We ran DFT-PBEsol on Cd2Pb2S5Sn (R3m) (remark: doubtful) and found that its direction-averaged optical dielectric constant is 15.58 and its n_avg (long-wavelength limit, mean over directions) is 3.947.

We ran DFT (r2SCAN) on AgI6LaLi2 (P-3m1) and found that its direction-averaged optical dielectric constant is 2.839, its n_avg (long-wavelength limit, mean over directions) is 1.685 and its birefringence (n_e − n_o) is 0.069.

We ran DFT (r2SCAN) on ordered Mg0.5Zn0.5S (Cm) and found that its direction-averaged optical dielectric constant is 4.520 and its n_avg (long-wavelength limit, mean over directions) is 2.126.

When Ba2SnOS3 (Immm) is calculated with DFT (r2SCAN) (remark: doubtful), the direction-averaged optical dielectric constant is 5.712 and the n_avg (long-wavelength limit, mean over directions) is 2.390.